Crystal & Space group & System & Method & Mean outward shift of the defect site's first shell of neighbours [Å] & Largest shift of a host atom [Å] \\
\hline
Ba-Al-Sn compound Ba$_{3}$Al$_{2}$Sn$_{3}$ & P2$_{1}$/m & neutral Sn on the Al site, calculated in a cell of 32 atoms & r²SCAN & 0.117 & 0.196 \\
Ba5Sr5Mg2 & C2/m & neutral Ba vacancy (next to 4 Ba and 8 Sr), 36-atom cell & r²SCAN & -0.056 & 0.286 \\
Cd2SSe & Pmm2 & neutral Cd vacancy (next to 4 Se), 24-atom cell & GGA-PBEsol & -0.253 & 0.318 \\
Cd2HgZn3S6 & Pm & neutral Hg-on-Cd antisite (site 2 of 2), 24-atom cell & r²SCAN & 0.020 & 0.032 \\
LaCoZn & P31m & neutral La vacancy, 27-atom cell & GGA-PBEsol & -0.004 & 0.153 \\
Pd-Ag-Sn compound Pd$_{15}$AgSn$_{4}$ & P4/mmm & neutral Sn vacancy (site 1 of 2), calculated in a cell of 40 atoms & r²SCAN & -0.038 & 0.098 \\
Ti4MoCu3 & P4/mmm & neutral Cu vacancy (next to 6 Cu and 8 Ti), 32-atom cell & r²SCAN & -0.046 & 0.097 \\
ordered Sn$_{0.4}$Ge$_{0.6}$Se$_{0.2}$Te$_{0.8}$ & Cm & neutral Te vacancy (site 2 of 4), calculated in a cell of 30 atoms & r2SCAN+rVV10 & -0.108 & 1.058 \\
ordered Sn$_{0.25}$Ge$_{0.375}$Si$_{0.375}$ & Amm2 & neutral Sn vacancy, calculated in a cell of 32 atoms & r²SCAN & -0.747 & 2.443 \\
Ce-Ag-Cd compound CeAgCd$_{2}$ & Fm$\bar{3}$m & neutral Ce vacancy, calculated in a cell of 32 atoms & GGA-PBEsol & -0.409 & 0.409 \\
cesium zinc fluoride Cs$_{2}$ZnF$_{5}$ & P4/mmm & neutral Cs vacancy, calculated in a cell of 32 atoms & r²SCAN & 0.092 & 0.223 \\
barium zirconium titanium oxide Ba$_{3}$ZrTi$_{2}$O$_{9}$ & Amm2 & neutral Ba vacancy (site 2 of 2), calculated in a cell of 30 atoms & r²SCAN & 0.029 & 0.100 \\
Au-Cu compound Au$_{8}$Cu$_{3}$ & C2/m & neutral Cu vacancy (next to 12 Au), calculated in a cell of 33 atoms & r²SCAN & -0.013 & 0.031 \\
Mg-Sc-Sn compound MgSc$_{2}$Sn & P4/mmm & neutral Mg on the Sc site, calculated in a cell of 32 atoms & r²SCAN & -0.018 & 0.080 \\
Ru-Co-Ni-Al compound Ru$_{2}$CoNi$_{3}$Al$_{6}$ & P4mm & neutral Ni vacancy (next to 8 Al, 1 Co and 5 Ni), calculated in a cell of 48 atoms & r²SCAN & -0.021 & 0.073 \\
Pd5Au2Cu & Pbam & neutral Pd-on-Cu antisite, 32-atom cell & r²SCAN & 0.026 & 0.048 \\
zinc gallium tin nitride ZnGa$_{2}$SnN$_{4}$ & Pmm2 & neutral Ga vacancy, calculated in a cell of 32 atoms & r²SCAN & 0.265 & 0.347 \\
InGa2AlP4 & P3m1 & neutral Al vacancy, 32-atom cell & r²SCAN & 0.025 & 0.350 \\
Ag$_{3}$CoC$_{6}$N$_{6}$ & P$\bar{3}$1m & neutral Ag vacancy, calculated in a cell of 32 atoms & r²SCAN & -0.053 & 0.734 \\
barium niobium nitride Ba$_{2}$NbN$_{3}$ & C2/c & neutral Nb vacancy, calculated in a cell of 24 atoms & r²SCAN & 0.384 & 0.632 \\
ordered Ga$_{0.75}$Al$_{0.25}$P$_{0.5}$As$_{0.5}$ & Pm & neutral Al on the Ga site (site 2 of 3), calculated in a cell of 32 atoms & r²SCAN & 0.000 & 0.004 \\
Ta2NbW4 & Cm & neutral W-on-Ta antisite (14-fold site), 28-atom cell & r²SCAN & -0.009 & 0.034 \\
ordered Cd$_{0.5}$Hg$_{0.25}$Zn$_{0.25}$Se & Amm2 & neutral Cd vacancy, calculated in a cell of 32 atoms & r²SCAN & -0.198 & 0.369 \\
tantalum telluride TaTe$_{3}$ & P2$_{1}$/m & neutral Te vacancy (site 5 of 6), calculated in a cell of 32 atoms & r2SCAN+D3(BJ) & 0.093 & 0.193 \\